Computed values

When Cu2AgGeSe4 (I-42m) is calculated with r²SCAN, the absorption of a small sphere in water (400 to 700 nm) is 10 μm²/μm³ and the absorption of a small sphere in water (700 to 1350 nm) is 13 μm²/μm³. When C26H28CoN6O8 (P-1) is calculated with r2SCAN+rVV10, the other spins edge below the valence band top is 0.32 eV and the other spins edge above the conduction band bottom is 0.06 eV.